{"compound": "a-SiO₂ with a surface OH coverage of 4.1 per nm²", "system": "(cyclopentadienyl)tris(dimethylamido)hafnium adsorbed on a full inhibitor layer of butylphosphonic acid (bound by BuPO3H2 + OH* → PC4H10O3* + H2O; 3.4 per nm²), less one molecule per cell,, cell footprint 1.45 nm²", "method": "ωB97M-V//r²SCAN+rVV10", "remark": "not checked against measurements; one patch of a glass that a learned potential made; the slab has a lower form", "molecular adsorption energy (negative if bound) [eV]": -1.21}
{"compound": "a-Si₃N₄ with 4.3 NH₂/nm² and 4.3 NH/nm²", "system": "Hf(NO3)4 adsorbed, cell footprint 1.16 nm²", "method": "rev-vdW-DF2//r²SCAN+rVV10", "remark": "not checked against measurements; one patch of a glass that a learned potential made; the slab has a lower form", "molecular adsorption energy (negative if bound) [eV]": -1.59}